Calculated properties

| Formula | Space group | System | Method | Remark | Result |
|---|---|---|---|---|---|
| PtIn6Ge2O9 | Fm-3m | Pt on Ge's site | r2SCAN with HSE06 band edges | - | (−/2−) level relative to the valence band maximum 1.42 eV; (−/2−) level's depth below the conduction band minimum 1.13 eV; (2−/3−) level relative to the valence band maximum 1.87 eV; (2−/3−) level's depth below the conduction band minimum 0.68 eV; (3−/4−) level relative to the valence band maximum 2.17 eV; (3−/4−) level's depth below the conduction band minimum 0.38 eV |
| Sc2Mo3O12 | Pbcn | Mo on Sc's site | r2SCAN with HSE06 band edges | further charges may be stable | (3+/2+) level relative to the valence band maximum 1.85 eV; (3+/2+) level's depth below the conduction band minimum 3.30 eV; (2+/+) level relative to the valence band maximum 2.47 eV; (2+/+) level's depth below the conduction band minimum 2.67 eV; (+/0) level relative to the valence band maximum 3.17 eV; (+/0) level's depth below the conduction band minimum 1.97 eV |
| polar orthorhombic hafnium oxide | Pca21, orthorhombic | potassium-for-hafnium substitution (KHf) | r2SCAN with HSE06 band edges | - | (2−/3−) level relative to the valence band maximum 1.78 eV; (2−/3−) level's depth below the conduction band minimum 4.30 eV |
| PbFCl-type neodymium oxychloride | - | carbon-for-oxygen substitution (CO) | HSE06 | further charges may be stable; 4f levels left out | (−/2−) level relative to the valence band maximum 3.82 eV; (−/2−) level's depth below the conduction band minimum 2.25 eV |
| Ca3SbBO3 | P63/mmc, hexagonal | calcium monovacancy (VCa), site 4f at 1/3 2/3 0.61 | r2SCAN with HSE06 band edges | further charges may be stable | (−/2−) level relative to the valence band maximum 1.12 eV; (−/2−) level's depth below the conduction band minimum 1.77 eV |
| diamond cubic silicon | Fd-3m, cubic | carbon–chromium defect pair (C_Si–Cr_i) | r2SCAN | - | (+/0) level relative to the valence band maximum 0.28 eV |
| Tb3Cu3Sb4 | I-43d | Sb vacancy | r2SCAN with HSE06 band edges | 4f levels left out | (0/−) level relative to the valence band maximum 0.28 eV; (0/−) level's depth below the conduction band minimum 0.30 eV |
| YAgSnS3 | Pnma | S vacancy, site 4c at 0.39 0.25 0.05 | DD-RSH-CAM | further charges may be stable | (2+/0) level relative to the valence band maximum 1.34 eV; (2+/0) level's depth below the conduction band minimum 0.73 eV |